DFT results

PW91 gives a neutral Va_Be center (site 2 of 2) in Be₃ZnO₄ (I4̄2m, No. 121) (under +0.5% of biaxial strain in the (001) plane, 40-atom cell) a total magnetic moment per cell of 2 μB and a maximum spin magnetic moment on a single atom of 0.178 μB.
r²SCAN predicts that a Ti_Nb center (site 2 of 2) in LaYNb₂O₈ (C2, No. 5) (1 in 4) has a total magnetic moment per cell of 1 μB and a maximum spin magnetic moment on a single atom of 0.152 μB.
mBJ gives a Bi_Cd center (site 2 of 3) in Cd₅ZnSe₆ (R3, No. 146) (1 in 10) a total magnetic moment per cell of 1 μB and a maximum spin magnetic moment on a single atom of 0.380 μB.
GGA-PBE gives an Ag_Zn center in Zn₂SiO₄ phase II (1 in 8) a total magnetic moment per cell of 1 μB and a maximum spin magnetic moment on a single atom of 0.386 μB.